Calculated properties

With PET-OMAD-S (machine-learned potential), we obtain for trigonal ordered Cd0.75Zn0.25S0.75Te0.25 (P3m1) (at p = 2 GPa) a volume of 24.6 Å³ per atom.
With TM, we obtain for tetragonal Nb2Si3C5 (I-4m2) a calculated band gap of 0.00 eV.
With GGA-PBEsol, we obtain for monoclinic Zr2TiWSi4 (Pm) (ε_biax = +0.75% in the (001) plane) a density of states within about 0.2 eV of the Fermi level of 0.555 states/eV per atom, an energy relative to the unstrained cell of 1.579 meV/atom and a mean in-plane stress, positive in tension of 2.101 GPa.
Calculations on Co3CuNi4 (Cm) (+3% biaxial strain in the (001) plane, other dimensions held) with r2SCAN meta-GGA yield a mean distance to the nearest neighbour of 2.474 Å, a shortest distance from Co to its first shell of neighbours of 2.428 Å and a longest distance from Co to its first shell of neighbours of 2.578 Å.
Calculations on hexagonal Hf4InC2Sb (P-6m2) (at p = 2.5 GPa) with GGA-PBEsol yield a volume of 16.8 Å³ per atom.
Calculations on trigonal Mn6O (P-31m) (under uniaxial strain of -2.25% in the [11-20] direction, other dimensions fixed) with r2SCAN meta-GGA yield a mean distance to the nearest neighbour of 1.926 Å, a shortest distance from O to its first shell of neighbours of 1.915 Å and a longest distance from O to its first shell of neighbours of 1.934 Å.
Calculations on tetragonal FeIr8 (I4/mmm) with r2SCAN meta-GGA (remark: doubtful: the average over energy may be far from the value at the Fermi level itself, and can even change the other way) yield a density of states within about 0.2 eV of the Fermi level of 0.886 states/eV per atom.
With GGA-PBEsol, we obtain for cubic AgNaVF6 (F-43m) a volume of 16.3 Å³ per atom.
Calculations on Ir4Mn (R-3m) with GGA-PBEsol (remark: not the ground state) yield a volume of 13.5 Å³ per atom.
With DFT-LDA, we obtain for MnRhNiIn (Pmmm) a lowest optical phonon at the zone centre (negative if imaginary) of 116.8 cm⁻¹.
Calculations on α-rhombohedral B (ε_biax = +0.8% in the (11-20) plane) with optB88-vdW yield a calculated smallest direct gap of 1.931 eV. In the lab, B (amorphous) shows a smallest direct gap of 1.38 eV (film, from spectral dependence of imaginary permittivity, optical constants).
With r2SCAN+rVV10, we obtain for monoclinic NiPtBi3 (P2_1/m) a volume of 23.0 Å³ per atom.